## hexagonal InNi3 (P6_3/mmc), Fe atom occupying a Ni lattice site, 1 in 18
r2SCAN results
remark: doubtful
ΔE_sub: 0.1 eV